Simulation summary

Task: estimate the GGA-PBE result for YCo3B2 in P6/mmm.
Answer: electronic density of states near the Fermi level (within about 0.4 eV) 0.594 states/eV per atom

Task: estimate the GGA-PBEsol result for SnGe₃ in P3m1, trigonal.
Answer: electronic density of states near the Fermi level (within about 0.4 eV) 0.110 states/eV per atom

Q: What does r²SCAN give for Sb substituting for Si in 3R-CaSi2 in R-3m (under -1.2% of biaxial strain in the (0001) plane, 12.5% Sb)?
A: The electronic density of states near the Fermi level (within about 0.4 eV) is 0.302 states/eV per atom.

Task: estimate the GGA-PBE result for a neutral Te interstitial in LaSbTe in P4/nmm (24-atom cell) (remark: doubtful).
Answer: electronic density of states near the Fermi level (within about 0.4 eV) 0.370 states/eV per atom

Q: What does GGA-PBE give for Y₂Hf₂Zr₃Ti in Fmm2, orthorhombic?
A: The electronic density of states near the Fermi level (within about 0.4 eV) is 1.162 states/eV per atom and the formation energy referenced to the Pmm2 phases of YHfZr₂ and YHfTi₂ is 8.719 meV per atom.

Task: estimate the TPSS result for O substituting for N in Ta4CN2 in I4/mmm (25% O).
Answer: electronic density of states near the Fermi level (within about 0.4 eV) 0.390 states/eV per atom

Q: What does r²SCAN+D3(BJ) give for silver subfluoride (Ag2F) in P-3m1?
A: The electronic density of states near the Fermi level (within about 0.4 eV) is 0.113 states/eV per atom.

Task: estimate the GGA-PBE result for PtAl₃ in Pm3̄m, cubic.
Answer: electronic density of states near the Fermi level (within about 0.4 eV) 0.426 states/eV per atom